First-principles data

## tetragonal Ni₂FeMg₅O₈ (P4/mmm, #123)
MACE-MPA-0 (machine-learned potential) results
remark: not the ground state
elastic constant C44: 97.09 GPa
Poisson's ratio (Hill average): 0.245
longitudinal speed of sound in a polycrystal: 7.461 km/s
transverse speed of sound in a polycrystal: 4.336 km/s
elastic Debye temperature: 668.5 K

## Zr3Pt4Sb2As2 (I-42m)
MACE-MPA-0 (machine-learned potential) results
elastic constant C44: 38.47 GPa
Poisson's ratio (Hill average): 0.363
longitudinal speed of sound in a polycrystal: 4.017 km/s
transverse speed of sound in a polycrystal: 1.863 km/s
elastic Debye temperature: 222.2 K

## Ga6NP5 (P3m1)
PET-OMat-S (machine-learned potential) results
elastic constant C44: 43.80 GPa
Poisson's ratio (Hill average): 0.251
Vickers hardness (empirical estimate): 7.247 GPa
longitudinal speed of sound in a polycrystal: 5.865 km/s
transverse speed of sound in a polycrystal: 3.380 km/s
elastic Debye temperature: 416.2 K

## tetragonal Pt₆Ni₂Co₃Rh (I4/mmm, #139)
MACE-MPA-0 (machine-learned potential) results
elastic constant C44: 128.2 GPa
Poisson's ratio (Hill average): 0.313
longitudinal speed of sound in a polycrystal: 4.864 km/s
transverse speed of sound in a polycrystal: 2.537 km/s
elastic Debye temperature: 352.4 K